Calculated properties

Compound; System; Functional; Remark; Result
amorphous indium gallium oxide with an atomic In:Ga ratio of 1:5; "O atom (bonded to 3 Ga; 2.58 Å from the defect) at an O vacancy (charge +2; the missing O was bonded to 3 Ga; nearest metals Ga at 2.0 Å, Ga at 2.1 Å, Ga at 2.5 Å, In at 3.0 Å and Ga at 3.3 Å)"; LAK on r²SCAN geometries; "such values missed their lab check; a learned potential made the glass"; quadrupole coupling C_Q of ¹⁷O 6.74 MHz
Te-alloyed anatase TiO₂ with 1 Te on the Ti sublattice per 16 formula units; stress-free, space group C2, the ideal anatase cell's axes a ≤ b, single domain at 0 K and fixed strain; r²SCAN+rVV10 with PBEsol's Born charges and ε∞; "this method missed its lab check; functionals give different space groups; the gap is narrow, which makes responses unsure"; "lowest principal static permittivity 37.0; middle principal static permittivity 69.6; highest principal static permittivity 88.3"
free-standing (111) slab of polar orthorhombic (Pca21) Hf₀.₅Zr₀.₅O₂ with 3 cation layers; polar axis c, Hf and Zr in alternate planes, with 4 H2O taken up on each face per 45 Å² cell; HSE06 on r²SCAN+rVV10 geometries; "not checked against measurements; some molecules are loosely bound and turn easily; sensitive to the arrangement of H"; "vacuum level at the polarization's positive face minus that at its negative face -2.49 eV; change in ionisation energy from the bare film (from the bulk band edge, mean of both faces) -0.63 eV"
bare Cu(111) surface; "bis(ethylcyclopentadienyl)ruthenium adsorbed on a full inhibitor layer of 3-hexyne (bound by hexyne → C6H9* + ½ H2; 2.7 per nm²), less one molecule per cell,, 1.48 nm² cell"; transition-state theory on r²SCAN+rVV10; "not checked against measurements; with estimated vibrations"; "Arrhenius activation energy of molecular desorption (250 °C) 0.93 eV; log10 of the prefactor of molecular desorption in s⁻¹ (250 °C) 18.2; log10 of the rate constant of molecular desorption in s⁻¹ (150 °C) 7.2; log10 of the rate constant of molecular desorption in s⁻¹ (250 °C) 9.3; log10 of the rate constant of molecular desorption in s⁻¹ (350 °C) 10.7"
the gas-phase ion-pair formation e⁻ + BMeEt → BEt⁺ (rearranged) + CH3⁻ + e⁻; -; B2GP-PLYP-D3(BJ)//ωB97X-D3(BJ); not checked against measurements; thermochemical threshold energy at 0 K 11.72 eV
hexagonal gallium mononitride; Cr(Ga) defect, charge 0, spin 3/2, about C1 symmetry, nucleus: N with 3 Ga at 1.95 Å and 1 Cr at 1.96 Å, 1.96 Å from the atom with the most spin; PBEsol on HSE06 geometries; -; "isotropic ¹⁴N hyperfine coupling a -2.42 MHz; axial ¹⁴N hyperfine coupling b (A∥ = a + 2b) -0.73 MHz; quadrupole coupling eQVzz/h of ¹⁴N -0.16 MHz; net spin on the atom (in its Voronoi cell) 0.010 electrons"
the reactant complex of the gas-phase oxidative addition RhCp + HCl → RhHCpCl; triplet; PW6B95-D3(BJ)//ωB97X-D3(BJ); not checked against measurements; enthalpy at 298 K relative to the separated reactants -45.2 kJ/mol
gas-phase dissociative ionization e⁻ + SnMe3(NCO) → SnMe2(NCO)⁺ + CH3 + 2 e⁻; -; PBE0-D3(BJ)//ωB97X-D3(BJ); not checked against measurements; thermochemical threshold energy at 0 K 9.80 eV